DFT results

L12 Ir3Ti by PET-OMat-S (machine-learned potential) (remark: without LO-TO splitting) -> top optical phonon 203 cm⁻¹
Ta3V2 (space group R-3m, #166) by HSE06 (remark: without LO-TO splitting) -> top optical phonon 234 cm⁻¹
PdLiKF6 (space group P312, #149) by WC -> calculated band gap 2.31 eV
CdPb3Sn2Te6 (space group Pm), at 3 GPa by GAM -> calculated band gap 0.43 eV